| compound | space group | system | method | remark | result |
|---|---|---|---|---|---|
| Mg3ZnO4 | Cm | F on O's site, site 2a at 0.3 0 0.3 | hybrid DFT (HSE06) | - | (1+/0) level relative to the valence band maximum 4.21 eV; (1+/0) level's depth below the conduction band minimum 0.11 eV |
| Br$_{7}$Nb$_{3}$S | P3m1 | - | r2SCAN+rVV10 | - | bulk interlayer spacing 6.32 Å; shortest interlayer contact distance d$_{min}$ 3.58 Å |
| NiAlCr4S8 | F-43m | (110) surface, ending in S (out of CrS2) over CrS (out of CrS2), NiAlCr2S4 and CrS2, from the bulk band edges | hybrid DFT (HSE06) | - | electron affinity χ 4.34 eV |
| cubic inverse perovskite Ca$_{3}$GeO | - | $\mathrm{V_{Ge}}$, growth conditions most conducive to defect formation | r2SCAN with HSE06 band edges | further charges may be stable | midgap formation energy 1.54 eV |
| 3C-gallium monophosphide | - | $\mathrm{O_{P}}$-$\mathrm{H_{i}}$ | hybrid DFT (HSE06) | - | total magnetic moment in charge state +2 0 Bohr magnetons; total magnetic moment in charge state 0 0 Bohr magnetons |
| AgLaOTe | P4/nmm | vanadium-on-La substitution, growth conditions most conducive to defect formation | r2SCAN with HSE06 band edges | further charges may be stable | defect formation energy of the +2 charge state for E$_{F}$ at the valence band edge 2.44 eV; defect formation energy of the 0 charge state for E$_{F}$ at the valence band edge 1.51 eV; defect formation energy of the -1 charge state for E$_{F}$ at the valence band edge 2.42 eV; defect formation energy of the -2 charge state for E$_{F}$ at the valence band edge 4.45 eV |
| F$_{6}$NiRu | R$\bar{3}$ | (0001) facet, outermost layer half a layer of Ni, subsurface 3 F, from the bulk band edges | hybrid DFT (HSE06) | - | ionization energy 9.91 eV |
| O$_{8}$ScSe$_{2}$V | P2$_{1}$/c | $\mathrm{Cl_{O}}$, Wyck. 4e, frac. coords [0.42, 0.06, 0.13] | r2SCAN with HSE06 band edges | - | N$_{unpaired}$ (q = +1) 0.00; N$_{unpaired}$ (q = 0) 1 |
| As$_{2}$MgO$_{8}$Zn$_{2}$ | P2$_{1}$/c | $\mathrm{F_{O}}$, Wyck. 4e, frac. coords [0.28, 0.64, 0.46] | r2SCAN with HSE06 band edges | - | (1+/1-) level relative to the valence band maximum 3.49 eV; (1+/1-) level's depth below the conduction band minimum 1.40 eV |
| SnS$_{2}$ (stannic sulfide) | Fd$\bar{3}$m | $\mathrm{P_{S}}$ | r2SCAN with HSE06 band edges | further charges may be stable | (3+/0) level relative to the valence band maximum 1.07 eV; (3+/0) level's depth below the conduction band minimum 1.00 eV; (0/1-) level relative to the valence band maximum 1.22 eV; (0/1-) level's depth below the conduction band minimum 0.86 eV |
| wurtzite ZnO | P63mc | F on O's site next to In on Zn's site | hybrid DFT (HSE06) | - | (2+/0) level relative to the valence band maximum 2.43 eV; (2+/0) level's depth below the conduction band minimum 0.10 eV |
| PdPt$_{2}$ | I4/mmm | (103) facet, outermost layer PdPt$_{2}$, subsurface PdPt$_{2}$ | DFT (r2SCAN) | - | vertical relaxation of surface platinum (negative towards the centre of the slab) -0.02 Å; vertical relaxation of surface palladium (negative towards the centre of the slab) 0.02 Å |
| BaHI3O9 | P21/c | self-trapped hole | DFT (r2SCAN) | - | self-trapping energy E$_{ST}$ 0.67 eV; level energy relative to the VBM (E − E$_{VBM}$) 2.23 eV; strain energy of the distorted lattice 1.56 eV |
| B$_{2}$K$_{2}$O$_{6}$Zr | R$\bar{3}$m | $\mathrm{V_{B}}$ | r2SCAN with HSE06 band edges | - | ZPL energy for electron capture by the -2 charge state 2.67 eV; reorganization energy for electron capture by the q = -2 defect 1.41 eV; mean energy of the phonons coupled to electron capture by a center of charge -2 72 meV; HR factor S, lower limit (e⁻ capture, charge state -2) 19.5; classical electron capture barrier for charge state -2 0.28 eV; peak emission energy E$_{em}$ for electron capture at charge -2 (if radiative) 1.26 eV |
| RuSi0.25Ge0.75 | P213 | random alloy | hybrid DFT (HSE06) | - | calculated electronic band gap 0.62 eV |
| GeO2 | P42/mnm | He migration by the interstitial mechanism, rutile, charge 0 | hybrid DFT (HSE06) | - | migration barrier along [0 0 1] 0.15 eV |